First-principles data

Calculations on the (0001) surface of La2O3 (space group R-3c) (5.1 Å film) with HISS+SOC yield an electron affinity χ of 0.7 eV. In the lab, La2O3 (P-3m1) shows an electron affinity of 1.9 eV.

With MACE-MPA-0 (machine-learned potential), we obtain for the O_N defect (site 1 of 2) in Hf2ZrN2 (space group No. 160) (sublattice concentration 1/14) a substitution energy E_sub of -1.5 eV.

With GW (G₀W₀@PBE), we obtain for the (010) surface of AgHgSI (space group P212121) (3.8 Å film) a theoretical lowest direct bandgap of 4.204 eV.

Calculations on a ScRu2CoGa4(11-20) slab (space group No. 166) (slab thickness = 4.2 Å) with DFT-PBEsol yield a surface energy of 1.5 J/m2.